Simulation summary

formula, case, functional, remark, result
Hf0.5Zr0.5O2 in the polar orthorhombic Pca2_1 phase, "(011) film at -1% biaxial strain, one quasi-random Hf16Zr16O64 cell", LDA, not checked against measurements, "ε_r^S (static, mean) 22.2; out-of-plane static dielectric constant at fixed strain 23.7; ⟨ε_∞⟩ 5.34; static relative permittivity ε_r along the long axis a at constant strain 19.4; constant-strain static dielectric constant, b-axis component 24.6; static dielectric constant along the polar c axis at fixed strain 22.5"
tetragonal P42/nmc HfO2 co-doped with Al on 3.12% of cation sites and F on 1.56% of anion sites, "stress-free, one quasi-random Hf31AlO63F cell", HSE, "the same calculation in r2SCAN+rVV10 missed its lab check; the tetragonal cell is distorted, and is tetragonal only on average; functionals disagree widely", "ε_r^S (static, mean) 26.2; lowest principal static dielectric constant at constant strain 17.7; middle principal static relative permittivity at fixed strain 30.3; largest principal static relative permittivity ε^S 30.6"
"(Y, Nb) co-doped SrHfO3 perovskite (1 Y and 1 Nb on Hf sites per 8 f.u.)", "lowest arrangement found, stress-free, space group P-1, pseudocubic axes a ≤ b ≤ c, single domain at 0 K and fixed strain", GGA-PBEsol, the same calculation in r2SCAN+rVV10 missed its lab check, avg. static dielectric constant κ 43.4; static dielectric tensor component ε_aa 51.9; b-axis static dielectric constant 46.5; c-axis static κ 31.7
rutile TiO2 supercell (8 formula units) containing 1 oxygen vacancy and 2 La substituting for Ti, "lowest arrangement found, stress-free, space group P1, the ideal rutile cell's axes a ≤ b, single domain at 0 K and fixed strain", LDA, the same calculation in r2SCAN+rVV10 missed its lab check; the rutile cell is probably only metastable; the rutile cell is partly reconstructed; undoped rutile TiO2 comes out much too soft, avg. static dielectric constant κ 22.9; static dielectric tensor component ε_aa 21.5; b-axis static dielectric constant 22.2; c-axis static κ 24.9